Calculated properties

Compound & Space group & Theory & ΔEf [eV atom⁻¹] \\
\hline
ZrNb₂N & P4/nmm, tetragonal & r²SCAN & -0.93 \\
Zn2SiO5 & Imm2 & r²SCAN & -1.87 \\
Sc3CdN & Pm-3m & r²SCAN & -1.12 \\
CrCoPt2 & P4/mmm & r²SCAN & -0.28 \\